With r2SCAN, we obtain for the (110) facet of tetragonal CoNi2Cu intermetallic (P4/mmm) (5.2 Å thick film) a N(E) within ~0.2 eV of E_F of 0.928 states/eV per atom, a spin polarisation of the electronic states near the Fermi level of -65.87 % and a largest atomic spin magnetic moment of 2.144 Bohr magnetons.

With PBEsol, we obtain for the (111) surface of Se (Pm-3m) (16.1 Å film) (remark: doubtful) a N(E) within ~0.2 eV of E_F of 0.546 states/eV per atom.

Calculations on the (110) facet of orthorhombic palladium indium antimonide Pd3In2Sb (Cmcm) (12.2 Å thick film) with PBEsol yield a N(E) within ~0.2 eV of E_F of 0.480 states/eV per atom.

With mTASK, we obtain for rhombohedral Sc2SeS (R3m) a N(E) within ~0.2 eV of E_F of 0.157 states/eV per atom and a ⟨v_F⟩ of 2.721 10⁵ m/s.

Calculations on the (010) facet of monoclinic niobium titanium carbide Nb2TiC3 (C2/m) (4.7 Å thick film) with WC yield a N(E) within ~0.2 eV of E_F of 0.552 states/eV per atom.

Calculations on the (100) facet of tetragonal lanthanum titanium germanide LaTiGe (P4/nmm) (4.1 Å thick film) with PBEsol yield a N(E) within ~0.2 eV of E_F of 0.941 states/eV per atom, a spin polarisation of the electronic states near the Fermi level of 6.26 % and a largest atomic spin magnetic moment of 0.746 Bohr magnetons.

With PBEsol, we obtain for the (101) facet of tetragonal TaNb4Ga3 intermetallic (I4/mcm) (4.5 Å thick film) (remark: doubtful: the average over energy may be far from the value at the Fermi level itself, and can even change the other way) a N(E) within ~0.2 eV of E_F of 0.732 states/eV per atom.

Calculations on the (100) facet of orthorhombic hafnium cobalt silicide HfCoSi3 (Cmmm) (7.6 Å thick film) with vdW-DF-cx yield a N(E) within ~0.2 eV of E_F of 0.610 states/eV per atom.